First-principles data

RPBE gives a single Rh atom adsorbed at a close-packed step of Cu(100) (remark: the same calculation in r2SCAN+rVV10 missed its lab check on barriers; the adatom is metastable, as it's lower once it enters or rearranges the surface) a hopping barrier on the upper terrace of 0.864 eV, a hopping barrier along the step's foot of 0.430 eV, a barrier for descending the step by a hop, from its upper edge of 1.371 eV, a Ehrlich-Schwoebel barrier by a hop (descent saddle less terrace saddle) of 0.486 eV, a barrier for descending the step by exchange, from its upper edge of 0.470 eV and a Ehrlich-Schwoebel barrier by exchange (descent saddle less terrace saddle) of -0.415 eV. PBEsol gives a single Rh adatom at an A step (with a square microfacet), with Bi in every second site of its edge, of Rh(111) (remark: the same calculation in r2SCAN+rVV10 missed its lab check on barriers; the adatom is metastable, as it's lower once it enters or rearranges the surface; the added element's arrangement is assumed) a hopping barrier on the upper terrace of 0.127 eV, a hopping barrier along the step's foot of 0.661 eV, a barrier for descending the step by a hop, from its upper edge of 1.278 eV, a Ehrlich-Schwoebel barrier by a hop (descent saddle less terrace saddle) of 1.260 eV, a barrier for descending the step by exchange, from its upper edge of 0.261 eV and a Ehrlich-Schwoebel barrier by exchange (descent saddle less terrace saddle) of 0.243 eV. RPBE predicts that a lone Cu adatom on stepped Ir(111) at the B step (triangular microfacet) (remark: the same calculation in r2SCAN+rVV10 missed its lab check on barriers) has a hopping barrier on the upper terrace of 0.140 eV, a hopping barrier along the step's foot of 0.450 eV, a barrier for descending the step by a hop, from its upper edge of 0.328 eV and a Ehrlich-Schwoebel barrier by a hop (descent saddle less terrace saddle) of 0.135 eV. r²SCAN+rVV10 gives a single Ru adatom at a square-microfacet (A-type) step on Ru(0001) with Ge occupying every third site along its edge (remark: this method missed its lab check on barriers; the program warned about an electronic state; functionals disagree on its spin; the slab's magnetism may be an artefact; the added element's arrangement is assumed) a hopping barrier on the upper terrace of 0.471 eV, a barrier for descending the step by a hop, from its upper edge of 0.841 eV and a barrier for descending the step by exchange, from its upper edge of 0.358 eV.